1. low-density amorphous structure of InGaZnO4 at 5.24 grams per cubic centimetre, Zn atom (bonded to 4 O at 1.94 to 2.08 Å), quenched sample no. 8, free of defects: HSE06 on r2SCAN geometries (remark: such values missed their lab check; a learned potential made the glass) C_Q(⁶⁷Zn) 21.3 MHz